formula, space group, case, method, remark, result
zinc blende gallium monophosphide, -, N_i defect, DFT (r2SCAN), -, "r_min(N–P), charge state q = +1 1.70 Å; r_min(N–P), charge state q = 0 1.62 Å; r_min(N–P), charge state q = -1 1.63 Å"
gas-phase formation of a rearranged OAc⁺ ion via e⁻ + Ru(OAc)2 → Ru(OAc) + OAc⁺ + 2e⁻, -, -, PBE0-D3(BJ)//ωB97X-D3(BJ), not checked against measurements, thermochemical threshold E_th(0 K) 12.30 eV
the reaction TaI4* → TaI3* + I* on Si-terminated TaSi2(10-12), -, -, rev-vdW-DF2, -, "length of the breaking Ta-I bond in the transition state 3.49 Å; transition-state imaginary-mode wavenumber with immobile slab atoms, sign dropped 14 cm⁻¹; net adsorbate charge at the transition state from Bader analysis -0.59 e; zero-point energy correction to the forward activation energy 0.00 eV"
gaseous Al2(dmae)2Cl4 in the saturated vapor over solid Al2(dmae)2Cl4, -, "hypothetical P21/c molecular crystal with 2 formula units in the primitive cell, packing taken from the Ga analog", rev-vdW-DF2, "this method missed its lab check on differences between like compounds; melting and decomposition are ignored; this method overstates metal-organics' vapor pressures, on average over tenfold; this functional's sublimation energies depend on the pseudopotentials", y_i at T_sat(1 Torr) 0.99
missing oxygen atom in amorphous In-Zn oxide with an In-to-Zn atomic ratio of 1:2, -, "simulation cell of 156 atoms, sample ID 1", r2SCAN + transition-state theory, a learned potential made the glass; not checked against measurements, "E_a of defect diffusion in charge state +2, 100–400 °C 1.49 eV; base-10 logarithm of the diffusivity prefactor D_0 in cm²/s in the +2 charge state, 100–400 °C -1.1"
interstitial O at the asymmetric 33.6° grain boundary (-2 -13 5)/(-3 -3 2) (Σ33) in bcc Mo, -, "site ranked 37 of 90 from the most stable by a learned potential, 0.72 solute atoms per nm²", r2SCAN + Landauer transport, this method missed its lab check on pure metals' clean boundaries, "additional specific resistance due to the solute 0.099 fΩ m²; resistance-area product 0.938 fΩ m²; average electron reflection coefficient, incident from the (-2 -13 5) grain 53.6 %; average electron reflection coefficient, incident from the (-3 -3 2) grain 52.9 %; area-normalised Landauer conductance, G/A 0.5678 ×10¹⁵ S/m²"
the gas-phase reaction Mo(NEtMe)6 → Mo(NHMe)(NEtMe)5 + C2H4, -, -, PBE0-D3(BJ), -, magnitude of the imaginary frequency at the transition state 2090 cm⁻¹; C-H distance of the breaking bond at the TS 1.543 Å; N-C distance of the breaking bond at the TS 1.512 Å; forming N-H bond length in the transition state 1.216 Å
gaseous Ni(C2Me2)(CO)3, -, name: (2-butyne)tricarbonylnickel, r2SCAN-D4//ωB97X-D3(BJ), not checked against measurements, "electron affinity (adiabatic, anion in loosely held pieces) 0.83 eV; anion vertical detachment energy (anion consists of loosely bound fragments) 1.53 eV"
gas-phase dissociation EtSH → CH2CH2SH + H, -, parent molecule: ethanethiol, PBE0-D3(BJ)//ωB97X-D3(BJ), not checked against measurements, bond dissociation energy (BDE) at 0 K 4.11 eV
ruthenium monoaluminide (RuAl), Pm-3m, "[011]-oriented step edge on the aluminum-terminated (100) face, unreconstructed, one layer high, from the vicinal (6 -1 1) surface with terraces 12.6 Å wide, second lowest-energy edge termination in PBEsol at midway chemical potentials, whose least coordinated atom is Al with 4 neighbours, with 1 more Al atom per period than the crystal and its terraces would have", LDA on rescaled PBEsol geometries, the same calculation in r2SCAN+rVV10 missed its lab check, step energy per repeat unit at the midpoint of the pure-element chemical potential limits 1848 meV; E_step per unit length (μ midway between the pure-element limits) 441.2 meV/Å; ruthenium-rich step-edge formation energy per repeat (μ_Ru at its pure-element value) 2476 meV; aluminum-rich step-edge formation energy per repeat (μ_Al at its pure-element value) 1219 meV
Co(EtCp)2 adsorbed on bare Cu(111), -, "coverage 0.67 per nm², intact", r2SCAN+rVV10, -, "d_min(C_ads···Cu_surf), nonbonded 2.82 Å; maximum adsorption-induced Co–C bond length change -0.085 Å; largest adsorption-induced change in C-C bond length 0.022 Å"
Sc-for-Mo substitution in a freestanding 2H-phase MoS2 monolayer, -, -, hybrid DFT (HSE06), such values missed their lab check, (-/2-) defect level above the top of the valence band 2.07 eV; (-/2-) defect level below the bottom of the conduction band 0.15 eV; charge-state transition energy E(-1/-2) on the absolute vacuum scale -4.31 eV
dissociation of adsorbed CH3C(CH)CH2 into adsorbed CH2C(CH)CH2 and H on Ru(10-15), -, -, r2SCAN+rVV10//rev-vdW-DF2, not checked against measurements, ΔE_rxn (species adsorbed separately) -0.75 eV
a shorted capacitor of wurtzite Al0.75Y0.25N (0001) between Ta-ended TaN(111) electrodes, -, "8 cation planes thick, ordered alloy with zigzag chains of the rarer cation, rock-salt TaN strained to fit the film, abrupt single-domain model, at the interface that the polarization points toward", r2SCAN+rVV10, not checked against measurements; the electrode is strained by up to 7.8%; an electrode reconstructed, "areal number density of film Y to electrode N contacts 2.7 per nm²; minimum d(Y–N) across the interface (film Y, electrode N) 2.14 Å; average length of interfacial contacts between Y atoms of the film and N atoms of the electrode 2.14 Å; areal number density of film N to electrode Ta contacts 2.7 per nm²; minimum d(N–Ta) across the interface (film N, electrode Ta) 2.51 Å; average length of interfacial contacts between N atoms of the film and Ta atoms of the electrode 2.51 Å"
hydroxylated monoclinic HfO2 (001) facet with 7.6 μ-OH groups per nm², -, "Hf atom (in C8H25HfN4; bonded to 4 N, and to 2 O of the surface) of reacted Hf(NMe2)4 (turned into C8H25HfN4 (with H from the slab, on Hf and O)), coverage 0.95 × 10¹⁴ cm⁻²", PBEsol ΔSCF on r2SCAN+rVV10 geometries, "its lab check passed, but had no case like this; its calibration, in a metal, may not carry over; other products may be lower; less sure for a transition metal in a compound", Hf 4f7/2 XPS peak position on a binding-energy scale zeroed at the adsorbate-free surface's vacuum level and calibrated with one measured line 20.72 eV
aqueous half-reaction [MoOF4(HF)] + e⁻ ⇌ [MoF5(OH)]⁻, -, -, ωB97M-V/C-PCM//B3LYP-D4 with no outer waters and a literature proton hydration energy, the same calculation in ωB97M-V/SMD missed its lab check, standard reduction potential vs. SHE 1.16 V
amorphous 1:4:1 indium-gallium-zinc oxide, -, "O atom (bonded to 2 In and 1 Ga; 3.32 Å from the defect) at interstitial H (charge -1; as a hydroxyl; nearest metals Ga at 2.4 Å, In at 2.4 Å, Ga at 2.6 Å, Ga at 2.7 Å and Ga at 3.3 Å)", DFT (r2SCAN), "not checked against measurements; a learned potential made the glass; metals trap two of the electrons, and in HSE06 such forms are almost never as stable as charge +1; includes a lasting rearrangement of the glass; without the cell's charged background, about 0.2 eV higher per unit of positive charge; with the core hole its sign may differ", "O 1s XPS binding energy shift (initial-state approximation) referenced to the mean of all O sites in the defect-free film -0.44 eV; O 1s binding energy shift without final-state effects, relative to the same atom in the absence of the defect 0.08 eV"
amorphous Ga-Zn oxide (Ga:Zn = 1:2), -, "O atom (bonded to 1 Ga and 3 Zn; 3.81 Å from the defect) at an O vacancy (charge +2; the missing O was bonded to 4 Zn; nearest metals Zn at 2.2 Å, Zn at 2.6 Å, Zn at 3.0 Å, Ga at 3.1 Å and Zn at 3.2 Å)", DFT (r2SCAN), such values missed their lab check; a learned potential made the glass, C_Q(¹⁷O) 2.15 MHz; EFG asymmetry parameter η 0.37
gas-phase dissociation SiI(NMe2)2 → SiI(NMe2) + NMe2, -, -, B2GP-PLYP-D3(BJ)//ωB97X-D3(BJ), not checked against measurements, bond dissociation energy (BDE) at 0 K 2.06 eV
initially clean InP(110) with 2.0 adsorbed HCl molecules per nm², -, 1.47 nm² surface cell, rev-vdW-DF2//r2SCAN+rVV10, r2SCAN+rVV10 missed its lab check on level shifts, surface-modification-induced change in vacuum level relative to the electrostatic potential at the slab center 0.74 eV
amorphous 3:2:1 indium-gallium-zinc oxide, -, "In atom (bonded to 6 O at 2.10 to 2.30 Å), no defects, quench #2", r2SCAN with semicore states, "such values missed their lab check, which had only other elements; a learned potential made the glass", ¹¹⁵In NMR quadrupolar coupling parameter C_Q 276 MHz
the reaction CH3CCH* → CH2CCH* + H* on Si-terminated CoSi2(111), -, -, r2SCAN+rVV10//rev-vdW-DF2, the same calculation in rev-vdW-DF2 missed its lab check, "forward barrier E_a,fwd, referenced to the adsorbed reactant 1.52 eV; transition-state energy relative to the gas-phase reactant -1.17 eV"
BuOH adsorbed on amorphous SiO2 with 4.1 F per nm², -, "intact molecule, surface coverage 0.69 nm^-2", r2SCAN+rVV10, "one small patch, and a learned potential made the glass; the surface is metastable, as it has a lower form", "substrate deformation energy E_def,sub 0.03 eV; energy cost of distorting the adsorbate from its free geometry to its adsorbed geometry 0.05 eV; adsorbate-surface interaction energy relative to the deformed fragments -0.74 eV; E_ads,nl (nonlocal dispersion part of the adsorption energy) -0.44 eV"
amorphous Si42C10O64 cell representing H-free SiOC with 9 at.% C, -, "reaction Si-O + HCl → Si-Cl + H-O of one molecule with one Si-O bond, product of attack on a representative 1.63 Å Si–O bond, attacked Si initially coordinated by 4 O, leaving O by 2 Si at 134° to that bond", r2SCAN+rVV10, the glass is a bond-switching model; the attacked bond doesn't fully break, distance of the departing oxygen atom from the attacked silicon atom 2.11 Å; Si(attacked)–Cl(molecule) distance 2.09 Å; distance of the transferred hydrogen atom from the molecule's chlorine atom 2.75 Å; distance d(O–H) between the leaving and transferred atoms 0.98 Å